Within PBEsol on HSE06 geometries, C on O's site next to Ca on Hf's site in monoclinic HfO2 [P21/c] (charge -1, spin 1/2, on the O site with 3 Hf at a mean 2.08 Å, about C1 symmetry, nucleus: O with 4 Hf at 2.11 to 2.23 Å, 2.69 Å from the atom with the most spin) is found to have an isotropic hyperfine interaction with the oxygen-17 nucleus of -4.77 MHz, a ¹⁷O anisotropic HFCC A_aniso (A∥ = A_iso + 2A_aniso) of -2.04 MHz, a ¹⁷O quadrupole coupling constant of -0.83 MHz and an atomic spin population (Voronoi partitioning) of 0.014 electrons.